the transition state of the gas-phase abstraction MoOCl3 + SiCl3 → MoOCl2 + SiCl4, triplet path; ωB97X-D3(BJ); Mo-Cl distance (breaking bond) 2.33 Å; Mayer bond index of the breaking Mo···Cl bond 0.79; bond-forming Si···Cl distance 2.61 Å; Mayer bond order of the developing silicon–chlorine bond 0.38
α-cristobalite SiO2(101) surface with 4.9 single silanol groups/nm², reaction O-Zr(C5H5)(NMe2)2* + NH3 → O-Zr(NH2)(NMe2)2* + CpH (co-reactant's ligand exchange; following O-H* + ZrCp(NMe2)3 → O-Zr(C5H5)(NMe2)2* + HNMe2; the grafted Zr is bonded to one O of the surface), calculated in a cell of 1.63 square nanometers; transition-state theory on HSE06-D3(BJ)//r²SCAN+rVV10 with a ωB97M-V cluster correction (remark: r2SCAN+rVV10 missed its lab check on barriers; a barrierless path may exist; a higher saddle may lie on the way); log_10 k(300 °C) for barrier crossing by the adsorbed reactant (k in s⁻¹) -1.6; log_10 k(400 °C) for barrier crossing by the adsorbed reactant (k in s⁻¹) 0.6
an O vacancy with added N near the interface of orthorhombic Hf0.5Zr0.5O2(100) on amorphous SiO2, 0.3 Å into the orthorhombic Hf0.5Zr0.5O2 from interface 1; HSE06 hybrid DFT (remark: one site in one model; the passivant doesn't stay bonded at the defect; includes a wider rearrangement of the stack; its depth differs with its charge; not checked against measurements); binding energy (positive if bound) relative to a free N atom (Fermi level at the VBM of orthorhombic Hf0.5Zr0.5O2) 7.63 eV
wurtzite GaN (P63mc), H_i–As_N center, charge 0, spin 1/2, about Cs symmetry, nucleus: N with 1 H at 1.06 Å and 3 Ga at 1.90 Å, 2.87 Å from the atom with the most spin; HSE06 hybrid DFT (remark: this charge is never the stable one); p contribution to the site's PAW-sphere spin magnetisation 0.114 electrons
an extra Rh atom in silicon-rich hydrogenated amorphous silicon nitride (SiN:H) with 13% H, charge +1, mean over cells; r²SCAN+rVV10 on r²SCAN geometries (remark: not checked against measurements; the glass is a bond-switching model; an electronic state is unsure; a lower path may be missing; the glass settles at the lowest site, which raises the barrier); migration energy barrier to a distance of 10 Å, referenced to the lowest site 3.24 eV
the gas-phase dissociative ionization e⁻ + MgCp(tBu) → MgCp⁺ + tBu + 2 e⁻; B2GP-PLYP-D3(BJ)//ωB97X-D3(BJ) (remark: not checked against measurements); thermodynamic threshold (T = 0 K) 8.66 eV
hydroxylated monoclinic HfO2(-111), with 2.3 terminal OH and 2.3 bridging OH per nm², Cl atom (in Cl4W; bonded to W) of the adsorbed product of the step O-H* + WCl5 → O-WCl4* + HCl, coverage 0.76 per nm²; r²SCAN ΔSCF on r²SCAN+rVV10 geometries (remark: not checked against measurements; the product may have lower forms); Cl 2p3/2 binding energy minus that of Cl bonded to H in gaseous HCl -3.96 eV; ΔBE_initial(Cl 2p3/2) vs. Cl bonded to H in HCl(g) -1.22 eV; Cl 2p3/2 core-level shift minus its initial-state part, relative to Cl bonded to H in gas-phase HCl -2.74 eV
In-Ga-Zn oxide (amorphous, 2:3:1 metal atomic ratio), O atom (bonded to 1 In and 2 Ga; to 2 In and 2 Ga without the defect; 3.83 Å from the defect) at interstitial H (charge +1; as a hydroxyl; nearest metals Zn at 2.5 Å, Ga at 2.6 Å, In at 2.6 Å, In at 2.7 Å and In at 2.7 Å); LAK on r²SCAN geometries (remark: such values missed their lab check; a learned potential made the glass); electric quadrupole coupling constant C_Q of the O-17 nucleus 4.51 MHz
F in-diffusion at Si/Ti-terminated Ti5Si3(0001), 2.1 F/nm², most stable site at depth ≤ 2.15 Å → most stable site at 2.15–4.3 Å depth; RPBE on rescaled rev-vdW-DF2 geometries (remark: not checked against measurements; not fully relaxed); E_a (overall, without ZPE) 1.51 eV
ScAl (Pm-3m), point defect Li_Al; RPBE on r²SCAN geometries (remark: not checked against measurements); defect formation energy of dissolved Li, chemical potentials fixed by bulk Li and bulk Al 0.41 eV
Mo(110) with O occupying threefold hollows at half-monolayer coverage, (2×1), band of the Mo-O stretch of OH bonded to three Mo (one mode per cell) at the reacting site after the step H2O → OH* + H* (H2O dissociates at a bond to H), cell covering 1.1 square nanometres; rev-vdW-DF2 (remark: the product may have lower forms); average length of the bonds undergoing the stretching vibration 2.199 Å
substitutional Mo (for Al) at the NiAl(110)‖Ta(110) coincidence interface with bcc Ta, most strongly compressed Al site, area per solute 0.70 nm², surface cells matched 2:3, θ = 0°, ε(Ta) = 0.1% and 0.1%; r2SCAN meta-GGA (remark: not checked against measurements; an idealized interface, with no sites tried inside the Ta); segregation energy from substitutional solution in the NiAl bulk (negative when the solute is bound) -0.09 eV
diamond(100)-(2×1) with H on both atoms of every dimer, one each, etch step H2O2(g) → H2O (near the surface, with no covalent bond to it) + O (on a further C and a further H), with the surface's C-H parted (the first reaction of H2O2 near the C-C back bond of (*C)2(*CH)CH), simulation cell with a 1.01 nm² cross-section parallel to the surface; rev-vdW-DF2//r²SCAN+rVV10 (remark: r2SCAN+rVV10 missed its lab check on barriers; another bond may react more easily; its electronic state is in doubt); forward activation barrier starting from the adsorbed reactant 1.32 eV; transition state energy with respect to the separated reactants 1.15 eV; reverse barrier 4.12 eV; effective barrier, defined as the largest rise from any state to a later state 1.32 eV
wurtzite AlN (P63mc), O on N's site next to S on N's site, charge +1, spin 1/2, about C1 symmetry, nucleus: S with 4 Al at 2.21 to 2.28 Å, part of the defect, 2.28 Å from the atom with the most spin; PBEsol on HSE06 geometries (remark: this charge is never the stable one); C_Q(³³S) -1.29 MHz; spin density integrated over the atom's Voronoi cell 0.000 electrons
(2×1)-reconstructed Si0.5Ge0.5(100) with each dimer atom capped by a single H, C atom (in C6H18N3Ti; bonded to 3 H and N; one of 6 alike) of the adsorbed product of the step Si-H* + Ti(NMe2)4 → Si-Ti(NMe2)3* + HNMe2, coverage 0.82 × 10¹⁴ cm⁻²; r²SCAN ΔSCF on r²SCAN+rVV10 geometries (remark: its lab check passed, but had no case like this; one random arrangement of the alloy; the product may have lower forms); C 1s BE (vs. E_vac of the adsorbate-free surface, one-point calibration to experiment) 290.28 eV
gas-phase reaction MoH2Cp2 + Si(NH2)(OSiH3)3 → MoH(NHSi(OSiH3)3)Cp2 + H2, second reactant: a molecular model of an amino group on oxide; surface modeled: silicon oxynitride; transition-state theory with Eckart tunneling on ωB97M-V//ωB97X-D3(BJ) (remark: not checked against measurements); log10 rate constant (cm3 molecule-1 s-1, 100 °C, high-P limit) -49.8; log10 rate constant (cm3 molecule-1 s-1, 200 °C, high-P limit) -43.0; log10 rate constant (cm3 molecule-1 s-1, 300 °C, high-P limit) -38.5; log10 rate constant (cm3 molecule-1 s-1, 400 °C, high-P limit) -35.3
α-Al2O3 (1-102) surface without adsorbates, etch step *AlCl2 + HCl(g) → *AlCl2-Cl + H (on 1 Cl) (HCl splitting its H-Cl bond; once the site has reacted with 2 HCl), computational cell spanning 1.22 nm² in the surface plane; r²SCAN+rVV10 (remark: so low a frequency is only rough); lower limit for the imaginary reaction-coordinate frequency of the activated complex 90 1/cm
reaction Ir(EtCp)(CO)2* → Ir(EtCp)(CO)* + CO* on Ir(111) precovered with 5.6 NH per nm², 1.61 nm² of surface per periodic cell; r²SCAN+rVV10//rev-vdW-DF2 (remark: the same calculation in rev-vdW-DF2 missed its lab check on clean surfaces' barriers; the layer rearranges into a higher form than its reference, and a lower one may exist; an adsorbate's ring lies on the surface, and has nearly left its metal; the layer has a lower arrangement that the search missed; the barrier may be too high, as the path starts above the reactants' lowest state; the search may have missed a lower arrangement of the layer); activation barrier relative to the adsorbed reactant 1.19 eV
bare Cu(110) surface, ordered monolayer of the phosphonic acid C4H11O3P (R-PO(OH)2 → RPO3H* + ½ H2, R = butyl), 2-molecule cell, 4.46 molecules/nm²; optB88-vdW on rev-vdW-DF2 geometries (remark: this kind of calculation missed its lab check; such changes were mostly too negative; noisy by about 0.05 eV; a thicker slab binds a little more weakly); WF shift vs. uncoated substrate -0.48 eV
Co (P63/mmc), decohesion between adjacent (10-11) planes, interlayer spacing 1.56 Å at the cleavage plane; DFT (PBEsol); broken-bond density 63.3 per nm²; P-wave modulus perpendicular to the plane 399 GPa
InAl3P4 (P-43m), point defect K_i, ordered alloy, elemental reference states for all atomic chemical potentials; rev-vdW-DF2 with HSE06 band edges (remark: a lower state may be missing; not checked against measurements); defect formation energy at mid-gap 2.84 eV; most stable charge state with the Fermi level at midgap 1 e
interstitial Mo in amorphous MgSiO3, for q = +1, averaged over cells with only the lowest-energy site of each counted; r2SCAN meta-GGA (remark: a learned potential made the glass); Bader charge of Mo 0.85 e; net spin magnetization 5 μB
amorphous Al2O3 on amorphous InGa3Zn2O8, O atom (bonded to 2 Al at 1.78 to 1.94 Å, 1 Zn at 1.99 Å and 1 Ga at 2.29 Å; 0.5 Å into the amorphous Al2O3 from the interface) in a stack; r²SCAN ΔSCF on HSE06 geometries (remark: atoms' shifts narrowly missed their lab check; one small model of the interface); O 1s core-level shift with respect to the mean binding energy in the a-Al2O3 interior 0.07 eV
otherwise unpassivated InP(110) surface, reaction H2(g) + Cl* → H* + HCl(g) (exchange with a surface group; the molecule's H atom bonds to the surface group's Cl atom, and the rest of the molecule stays on the surface) at a surface In atom, with an H-terminated P neighbour, 1.47 nm² supercell; RPBE//r²SCAN+rVV10 (remark: not checked against measurements; the products lie above the transition state; the saddle covers only part of the step); reaction barrier referenced to the starting point of the path 0.50 eV; E_TS relative to separated reactants 0.53 eV; maximum uphill energy along the full pathway through desorption, from any state to any later one 0.99 eV
initially clean Al(111) with 1.2 Br atoms added per nm², recoil ejection of AlBr from the surface, AlBr recoiling as a unit along the outward normal, bound to the surface by 6 Al–Al bonds, its Al initially 2.37 Å below the uppermost atom, 0.83 nm² supercell at 0 K; r²SCAN+rVV10 on r²SCAN geometries (remark: the same calculation in r2SCAN missed its lab check on differences between elements' cohesive energies); energy to remove a neutral AlBr fragment to infinity without any relaxation 2.74 eV
a free-standing (10-10) film of 6 cation layers cut from wurtzite (P63mc) AlN, 3×2 cell, bare, doped with 1 La for Al per 92 Å² cell, dopants in the second cation layer; r²SCAN+rVV10 (remark: not checked against measurements); solution energy (taking up rock-salt LaN and giving off wurtzite AlN) 2.187 eV per La; vacuum-level offset of the doped film minus that of the undoped film (dopant-side face relative to the opposite face) -0.68 eV
elementary step CH3CHCH3* → CH3CCH3* + H* on the Al/Cu-terminated θ-CuAl2(101) surface; harmonic transition-state theory on optB88-vdW//rev-vdW-DF2 (remark: the same calculation in rev-vdW-DF2 missed its lab check on barriers); lg(k_fwd/s⁻¹) at 200 °C -0.2; lg(k_fwd/s⁻¹) at 300 °C 2.0; lg(k_fwd/s⁻¹) at 400 °C 3.6; base-10 logarithm of the per-site reverse rate constant in s⁻¹ at 300 °C and unit coverages 7.2
β-ZrF4(100) with one extra ZrF4 unit, reaction Zr(acnac)2* + F* + Hacnac(g) → Zr(acnac)3* + HF(g) (acnac = 4-iminopent-2-en-2-olate) at the added Zr atom (originally bonded to 6 F), simulation cell with a 1.54 nm² cross-section parallel to the surface; r²SCAN+rVV10 (remark: not checked against measurements; a state may be metastable); ligand uptake energy (negative = exothermic) 0.35 eV
protonolysis reaction In(CH3)3 + (CH3)2NNH2 → In(CH3N(CH3)NH)(CH3)2 + CH4 in the gas phase; ωB97M-V//ωB97X-D3(BJ); molar reaction enthalpy Δ_rH at T = 298 K -50.3 kJ/mol; ΔG of reaction at 100 °C and 1 bar -33.2 kJ/mol; ΔG of reaction at 200 °C and 1 bar -28.1 kJ/mol; ΔG of reaction at 300 °C and 1 bar -22.8 kJ/mol; ΔG of reaction at 400 °C and 1 bar -17.4 kJ/mol
monoclinic Ga2O3, Li_i–C_O center, charge 0, spin 1/2, on the O site with 4 Ga at a mean 2.01 Å, about C1 symmetry, nucleus: C with 4 Ga at 1.92 to 2.23 Å and 1 Li at 2.17 Å, part of the defect and with the most spin; r²SCAN on HSE06 geometries (remark: this charge is never the stable one); spin density integrated over the atom's Voronoi cell 0.673 electrons
single Ir adatom on monolayer MoS2 under 1.5% of biaxial tension; HSE06+D3(BJ)//r²SCAN+rVV10 (remark: the same calculation in r2SCAN+rVV10 missed its lab check on metal adatoms); ΔE_ads from the free atom (negative = exothermic) -3.167 eV
breaking of the silicon-silicon bond in Si(SiH3)F2-SiH3 (a molecular model of silicon) by the HF2⁻ ion in water, microsolvated by 6 extra waters, 1 mol/L etchant, associative route; ωB97M-V/SMD//B3LYP-D4 (remark: this method missed its lab check; rough, as its top isn't a saddle; B3LYP-D4 and ωB97M-V disagree, so the saddle may be misplaced); ΔG‡ at 25 °C (maximum rise in G from the reactants or any prior minimum) 41.1 kJ/mol; per-bond log10 TST rate (rate in s⁻¹) for 1 M etchant at T = 25 °C 5.6; Eyring log(k_2/M⁻¹ s⁻¹) per bond at 25 °C and infinite dilution 5.6